{"compound": "Mo2S3Se", "space_group": "P3m1", "system": "neutral Mo vacancy (next to 3 S and 3 Se), 24-atom cell", "method": "PBE+D3(BJ)", "remark": "doubtful: the moment doesn't fit the electron count, so bands are partly filled on this k-mesh", "net spin moment of the cell [μB]": 1.124, "largest spin moment on one atom [μB]": 0.136}
{"compound": "Al2CS(11-20) surface", "space_group": "R3m, no. 160", "system": "t_film = 8.7 Å", "method": "PBEsol+D3(BJ)", "remark": "doubtful: it includes the strain energy of another functional's geometry", "surface energy [J/m2]": 1.58}
{"compound": "PdNi2 intermetallic", "space_group": "P-3m1, no. 164", "system": "neutral Pd antisite on the Ni site, supercell size: 27 atoms", "method": "GGA-PBE", "density of states within about 0.4 eV of the Fermi level [states/eV per atom]": 1.469, "spin polarisation near the Fermi level [%]": -65.27, "net spin moment of the cell [μB]": 15.21, "largest spin moment on one atom [μB]": 0.784}
{"compound": "Cu3Sn intermetallic", "space_group": "P63/mmc, no. 194", "method": "vdW-DF-cx", "density of states within about 0.2 eV of the Fermi level [states/eV per atom]": 0.259}